Computed values

formula, symmetry, system, functional, remark, CBM depth below vacuum [eV], experimental value
(11-20)-oriented MgHg2S3 surface, "P3m1, trigonal", film thickness 6.2 Å, HSE06@PBE, -, 4.06, -
(001)-oriented rock-salt TlBr surface, -, film thickness 10.2 Å, PBE+rVV10L, -, 2.97, -
P-AuBr, -, "nanosheet, 3 monolayers", PBEsol+D3(BJ), -, 3.69, -
MgSn3O4, "I4mm, tetragonal", "nanosheet, 2 monolayers", DFT (LDA), doubtful, 3.82, -
SnGe4Se2Te3, Cm, "(010) surface, 4.1 Å film", DFT-PBEsol, -, 4.02, -
(010)-oriented TaVO5 surface, "P2_1/m, monoclinic", film thickness 9.4 Å, hybrid DFT (HSE06), -, 4.85, -
SnPtS4, P2/m, "sheet, 2 layers", DFT (LDA), -, 4.93, -
(11-20)-oriented w-BN surface, -, film thickness 7.6 Å, HSE06@PBE, -, 2.07, "BN (cubic, F-43m): electron affinity = -0.3 eV"
beta-PbO, -, "nanosheet, 3 monolayers", PBE+D3(BJ), -, 2.47, -
Zn2Te3O8, C2/c, "(001) surface, 11.5 Å film", DFT-PBEsol, -, 2.59, -
(100)-oriented LaCuOSe surface, "P4/nmm, tetragonal", film thickness 4.1 Å, rVV10, -, 3.22, -
(11-20)-oriented ordered Ga0.5Al0.5N surface, "P3m1, trigonal", film thickness 7.9 Å, vdW-DF, -, 3.46, -
(11-20)-oriented Zn2PI surface, "R3m, rhombohedral", film thickness 4.0 Å, revPBE, -, 2.92, -
PbSnSSe, R3m, "(11-20) surface, 4.3 Å film", PBE0@PBE, -, 2.86, -
(110)-oriented B3 BeS surface, -, film thickness 20.7 Å, DFT-PBEsol, -, 3.72, -
Hf2N2O, C2/c, "(001) surface, 9.6 Å film", DFT (r2SCAN), -, 1.70, -
α-quartz GeO2, P3121, "(0001) surface, 7.6 Å film", PBE+D3(BJ), -, 5.19, -
Ga2S3, R-3c, "(11-20) surface, 12.4 Å film", DFT-PBE, -, 5.25, -
CaCuP, P63/mmc, "(11-20) surface, 6.1 Å film", DFT (r2SCAN), -, 3.49, -
(010)-oriented Ta2O5 surface, "Pmmn, orthorhombic", film thickness 6.6 Å, DFT-PBE, -, 3.69, Ta2O5 (phase not stated): electron affinity = 3.3 eV
Janus SnSSe, P3m1, "sheet, 2 layers", DFT (LDA), doubtful, 5.41, -
(11-20)-oriented ordered PbS0.5Se0.5 surface, "R-3m, rhombohedral", film thickness 8.6 Å, PBE0@PBE, -, 2.98, -
(100)-oriented ordered Ga0.6Al0.4As surface, "Imm2, orthorhombic", film thickness 8.1 Å, PBEsol+D3(BJ), -, 4.07, -
(100)-oriented α-LiSiNO surface, -, film thickness 7.8 Å, DFT-PBEsol, -, 2.50, -